Simulation summary

According to r²SCAN+rVV10, Cu<sub>2</sub>MoTe<sub>4</sub> (I-42m, #121) has a calculated E<sub>g</sub> (direct) of 0.667 eV.

According to HSE06, LiAgC<sub>2</sub> (P-6m2, #187) (biaxially strained by +3% in the (0001) plane) has a calculated E<sub>g</sub> (direct) of 3.523 eV, a reciprocal of the direction-averaged inverse hole effective mass of 1.335 m₀, a strain energy per atom of 4.124 meV atom⁻¹ and an average in-plane normal stress (+ tensile, − compressive) of 1.359 GPa.